Simulation summary

SiH3(NMe2) adsorbed on fluorinated MgO(111), with 13.1 bridging F per nm², coverage 1.09 × 10¹⁴ cm⁻², molecular state by ωB97M-V//r²SCAN+rVV10 (remark: not checked against measurements) → ΔE_ads (negative means binding) -0.41 eV
Rh(acac)(CO)2 on Rh(111) at a precoverage of 15.9 Zn per nm², 1.57 nm² cell, acac: acetylacetonate by rev-vdW-DF2 (remark: this method missed its lab check on clean surfaces) → binding energy to the surface (negative if bound) -0.86 eV
I-precovered Mo(321) (5.4 I per nm²) with adsorbed HCOOH, lateral cell area: 1.11 nm² by r²SCAN+rVV10//rev-vdW-DF2 (remark: the same calculation in rev-vdW-DF2 missed its lab check on clean surfaces; the layer rearranges into a higher form than its reference, and a lower one may exist) → binding energy to the surface (negative if bound) -0.81 eV, ΔE_ads relative to the clean surface (positive = weaker adsorption) 1.24 eV
CH3CH2I adsorbed on Ru(0001) with a precoverage of 2.9 PF3 nm⁻², lateral cell area: 1.02 nm² by rev-vdW-DF2 (remark: this method missed its lab check on clean surfaces) → binding energy to the surface (negative if bound) -1.56 eV, ΔE_ads relative to the clean surface (positive = weaker adsorption) -0.13 eV
adsorbed Al(C2H5)2(acac) on Ni2Al3(10-11) with Al termination, acac: acetylacetonate by optB88-vdW//rev-vdW-DF2 (remark: the same calculation in rev-vdW-DF2 missed its lab check) → binding energy to the surface (negative if bound) -2.92 eV, energy of formation from Al(s), CH4(g), H2O(g) and H2(g) 2.92 eV
c-CH2CH2CH2CHCH/Pt(111) by rev-vdW-DF2 (remark: this method missed its lab check) → binding energy to the surface (negative if bound) -1.68 eV, E_f (vs. CH4(g), H2(g)) 3.12 eV
NO adsorbed on hydroxylated m-HfO2(001), 7.6 bridging OH nm⁻², coverage 0.95 × 10¹⁴ cm⁻², molecular state by r²SCAN+rVV10 in VASP (remark: not checked against measurements) → ΔE_ads (negative means binding) -0.52 eV
SiH2I2 on Si-terminated tetragonal WSi2(112) with 6.4 CH nm⁻² preadsorbed, lateral cell area: 1.24 nm² by optB88-vdW//rev-vdW-DF2 (remark: the same calculation in rev-vdW-DF2 missed its lab check on clean surfaces; the surface itself rearranges) → binding energy to the surface (negative if bound) -0.73 eV, ΔE_ads relative to the clean surface (positive = weaker adsorption) -0.03 eV
Si2Cl6 adsorbed on fluorinated β-Ga2O3(010), with 2.9 terminal F and 8.7 bridging F per nm², coverage 0.73 per nm², intact by rev-vdW-DF2//r²SCAN+rVV10 (remark: not checked against measurements; the surface is metastable, as it has a lower form) → ΔE_ads (negative means binding) -0.75 eV
trisilylamine adsorbed on a free monolayer of WS2, coverage 0.72 × 10¹⁴ cm⁻², molecular state by ωB97M-V//r²SCAN+rVV10 (remark: not checked against measurements) → ΔE_ads (negative means binding) -0.61 eV
HNMe2 adsorbed on bare Ge(111), with adatoms and rest atoms (2×2), coverage 0.60 × 10¹⁴ cm⁻², molecular state by rev-vdW-DF2//r²SCAN+rVV10 (remark: the same calculation in r2SCAN+rVV10 missed its lab check) → ΔE_ads (negative means binding) -0.66 eV
AlH(CH3)Cl adsorbed on Al/Cu-terminated η2-CuAl(001) (axes b < c < a) by optB88-vdW//rev-vdW-DF2 (remark: the same calculation in rev-vdW-DF2 missed its lab check) → binding energy to the surface (negative if bound) -2.10 eV, energy of formation from Al(s), CH4(g), HCl(g) and H2(g) -2.34 eV
RuCp2 adsorbed on a free monolayer of MoSe2, coverage 0.66 × 10¹⁴ cm⁻², molecular state by RPBE-D3//r²SCAN+rVV10 (remark: not checked against measurements) → ΔE_ads (negative means binding) -0.57 eV
W(CO)6 adsorbed on the clean Cu(100) surface, coverage 0.99 × 10¹⁴ cm⁻², molecular state by rev-vdW-DF2 (remark: the same calculation in r2SCAN+rVV10 missed its lab check; at best metastable, as a reacted form is lower in r2SCAN+rVV10) → ΔE_ads (negative means binding) -0.32 eV
NiCp(NO) adsorbed on Al/Ni-terminated NiAl(110) precovered with 6.4 CH3 per nm², lateral cell area: 0.94 nm² by rev-vdW-DF2 (remark: this method missed its lab check on clean surfaces) → binding energy to the surface (negative if bound) -1.64 eV, ΔE_ads relative to the clean surface (positive = weaker adsorption) 0.46 eV
Mo(PF3)6 adsorbed on the (110) facet of Mo5Si3 with Si as the terminating layer by rev-vdW-DF2 (remark: this method missed its lab check) → binding energy to the surface (negative if bound) -0.48 eV, energy of formation from Mo(s), HF(g), PH3(g) and H2(g) -11.94 eV